- LaCuSn3 [Cmmm]: DFT (r2SCAN) unscreened Drude plasma frequency ħω_p 3.20 eV, minimum unscreened plasma energy over polarizations 2.05 eV, energy of the lowest-lying plasmon 12.86 eV, −Re(ε)/Im(ε) at a wavelength of 633 nm 0.00, absorptance averaged over the solar spectrum in the opaque limit 38 %, daylight transmission at 10 nm thickness 22 %
- AuBaLaSi3 [Fmmm]: DFT (r2SCAN) unscreened Drude plasma frequency ħω_p 2.50 eV, minimum unscreened plasma energy over polarizations 1.96 eV, energy of the lowest-lying plasmon 12.37 eV, absorptance averaged over the solar spectrum in the opaque limit 54 %, daylight transmission at 10 nm thickness 26 %, width of the hyperbolic region 0.00 eV
- AuGe2Pd8 [Immm]: DFT (r2SCAN) unscreened Drude plasma frequency ħω_p 4.48 eV, minimum unscreened plasma energy over polarizations 4.11 eV, −Re(ε)/Im(ε) at a wavelength of 633 nm 0.52, absorptance averaged over the solar spectrum in the opaque limit 34 %, daylight transmission at 10 nm thickness 26 %, width of the hyperbolic region 0.00 eV
- Zr2PtGe2 [P4/mbm]: DFT (r2SCAN) unscreened Drude plasma frequency ħω_p 2.42 eV, minimum unscreened plasma energy over polarizations 2.33 eV, energy of the lowest-lying plasmon 17.13 eV, absorptance averaged over the solar spectrum in the opaque limit 48 %, daylight transmission at 10 nm thickness 25 %, width of the hyperbolic region 0.00 eV
- Nb4Ta5W [P4/mmm]: DFT (r2SCAN) unscreened Drude plasma frequency ħω_p 7.69 eV, minimum unscreened plasma energy over polarizations 6.43 eV, energy of the lowest-lying plasmon 22.27 eV, −Re(ε)/Im(ε) at a wavelength of 633 nm 0.20, absorptance averaged over the solar spectrum in the opaque limit 33 %, daylight transmission at 10 nm thickness 31 %
- AuPd3Si4Y2 [P-4m2]: DFT (r2SCAN) unscreened Drude plasma frequency ħω_p 5.27 eV, minimum unscreened plasma energy over polarizations 4.65 eV, energy of the lowest-lying plasmon 15.52 eV, −Re(ε)/Im(ε) at a wavelength of 633 nm 0.28, absorptance averaged over the solar spectrum in the opaque limit 41 %, daylight transmission at 10 nm thickness 39 %
- Co7W [P-6m2]: DFT (r2SCAN) unscreened Drude plasma frequency ħω_p 3.79 eV, minimum unscreened plasma energy over polarizations 3.20 eV, energy of the lowest-lying plasmon 15.49 eV, absorptance averaged over the solar spectrum in the opaque limit 35 %, daylight transmission at 10 nm thickness 10 %, width of the hyperbolic region 0.00 eV
- Ge2OSc2Y2 [I4/mmm]: DFT (r2SCAN) unscreened Drude plasma frequency ħω_p 2.53 eV, minimum unscreened plasma energy over polarizations 2.17 eV, energy of the lowest-lying plasmon 14.84 eV, absorptance averaged over the solar spectrum in the opaque limit 56 %, daylight transmission at 10 nm thickness 29 %, width of the hyperbolic region 0.00 eV